formula; space group; system; theory; result
H4TeY2; R-3m; -; r2SCAN; "mass density 5.305 g/cc; mean nearest-neighbour (NN) spacing 2.353 Å; lattice parameter a 3.846 Å; lattice constant c 22.69 Å; ⟨dNN⟩ (Te site, 14-fold coordination) 3.164 Å"
Na2PbGeCl6; R3; -; r2SCAN+rVV10; mean atomic volume 27.1 Å³ per atom
Al4NiRu3; Pmmm; -; OFR2; mean atomic volume 12.9 Å³ per atom
half-Heusler AuMgSn; F-43m; -; HSE06; formation energy -0.45 eV/atom
AlBi3S6; R3m; -; r2SCAN+D3(BJ); calculated electronic band gap 1.33 eV
D019 Co3W; -; (0001) in-plane biaxial strain of -1%; PBEsol; net magnetic moment μ 0.18 Bohr magnetons per atom
InO8Rh2ScZn2; C2/m; -; AM05; reciprocal of the direction-averaged inverse hole effective mass 1.766 m0
GaGd3O6; Cm; -; PBEsol; electron effective mass m* 0.47 m0